Simulation summary

* In2Ga2PSb3 (space group P3m1): DFT-PBEsol C44 20.45 GPa, Poisson's ratio (Voigt–Reuss–Hill average) 0.294, H_V (empirical estimate) 3.535 GPa, longitudinal sound velocity v_l (polycrystalline) 3.847 km s⁻¹, transverse acoustic velocity v_T in polycrystalline form 2.079 km s⁻¹, Debye temperature (elastic) 224.0 K